Computed values

We ran r²SCAN+rVV10 on polar Pca2₁ ZrO2 containing Ga on 6.25% of cation sites together with compensating O-site vacancies on 1.56% of O sites (clamped to the polar phase's (001) plane at -3% biaxial strain, in its own lowest orientation, one quasi-random Zr30Ga2O63 cell) and found that its average AIM (Bader) charge of Ga is 2.01 e, its average AIM (Bader) charge of Zr is 2.68 e and its average AIM (Bader) charge of O is -1.34 e.
When Lu-doped layered hexagonal GaN (33.3% of cation sites, layers held flat) (clamped to the wurtzite phase's (0001) plane at -1% biaxial strain, one quasi-random Ga32Lu16N48 cell) is calculated with r²SCAN+rVV10, the average AIM (Bader) charge of Ga is 1.64 e, the average AIM (Bader) charge of Lu is 1.94 e and the average AIM (Bader) charge of N is -1.74 e.
When GaN, layered hexagonal, buckling suppressed by constraint, cation-site dopants Sr (16.7%) and Sn (16.7%) (stress-free, one quasi-random Ga32Sr8Sn8N48 cell) is calculated with r²SCAN+rVV10, the average AIM (Bader) charge of Ga is 1.62 e, the average AIM (Bader) charge of Sr is 1.44 e, the average AIM (Bader) charge of Sn is 2.04 e and the average AIM (Bader) charge of N is -1.66 e.